[DFT (r2SCAN)] monoclinic magnesium zinc oxide (MgZnO2) in Cm, biaxially strained by -0.8% in the (001) plane (remark: doubtful): harmonic mean of the directional hole effective masses = 1.047 m₀
[DFT (PBEsol)] monoclinic lead cadmium tin sulfide (Pb2CdSn3S6) in C2/m (remark: doubtful: the gap is so narrow that the bands may be inverted): harmonic mean of the directional hole effective masses = 0.149 m₀
[WC] monoclinic Li2PbGeS3Se in Cm (remark: doubtful): harmonic mean of the directional hole effective masses = 0.498 m₀
[WC] rhombohedral KNbO3 in R3m, biaxially strained by -1.5% in the (11-20) plane (remark: doubtful): harmonic mean of the directional hole effective masses = 1.469 m₀
[LAK] CaB2Se4 in Cccm, on the lattice of CaB2S4 (remark: doubtful): harmonic mean of the directional hole effective masses = 0.469 m₀
[hybrid DFT (HSE06)] trigonal strontium tantalum oxide (SrTa2O6) in P-31m, biaxially strained by +2.4% in the (10-10) plane (remark: doubtful): harmonic mean of the directional hole effective masses = 4.817 m₀
[DFT (PBEsol)] tetragonal barium strontium zirconium oxide (BaSrZr2O6) in P4/mmm (remark: doubtful): harmonic mean of the directional hole effective masses = 1.228 m₀
[PBEsol+SOC] CuPt-ordered Ga2PAs in R3m, at 1 GPa: harmonic mean of the directional hole effective masses = 0.142 m₀
[DFT (PBEsol)] trigonal Ba2CoZnO2S2 in P3m1, biaxially strained by +3.6% in the (0001) plane: harmonic mean of the directional hole effective masses = 1.699 m₀, largest single-site spin moment (m_max) = 2.329 μB, elastic strain energy = 16.79 meV per atom, mean in-plane normal stress in the tension-positive convention = 3.663 GPa
[PBEsol+D3(BJ)] triclinic C6H12N2S4 in P-1 (remark: doubtful): harmonic mean of the directional hole effective masses = 1.524 m₀
[DFT (r2SCAN)] monoclinic strontium tin oxide (Sr2SnO4) in P21/c, uniaxial strain ε = -0.8% along [010] (remark: doubtful): harmonic mean of the directional hole effective masses = 3.774 m₀
[DFT-LDA] monoclinic SbSe2 in C2/m, biaxially strained by -2% in the (001) plane: harmonic mean of the directional hole effective masses = 0.283 m₀
[DFT (r2SCAN)] triclinic NaC9H7O7 in P-1, uniaxial strain ε = -0.5% along [001] (remark: doubtful): harmonic mean of the directional hole effective masses = 2.631 m₀
[r2SCAN+D3(BJ)] triclinic C5H9I4Hg2NO2 in P1 (remark: doubtful): harmonic mean of the directional hole effective masses = 1.338 m₀
[N12] monoclinic SnSi3S8 in C2 (remark: doubtful): harmonic mean of the directional hole effective masses = 1.801 m₀
[revTPSS] polar orthorhombic ZrO2, (010) plane strained biaxially by +3%, remaining dimensions unchanged: harmonic mean of the directional hole effective masses = 2.306 m₀